Computed values

MgScNO in P4/mmm, No. 123 by DFT-HSE06 => cell volume per atom 10.5 Å3/atom
Heusler ZrAu2In in Fm-3m, No. 225 by HISS (remark: doubtful) => avg. Fermi velocity vF 9.536 10⁵ m/s
SrCaNCl in P-3m1, No. 164 by SG4 (remark: without LO-TO splitting) => highest Γ-point phonon frequency 475 cm^-1
Cu2InAlTe4 in I-4, No. 82 by DFT-r2SCAN => cell volume per atom 28.8 Å3/atom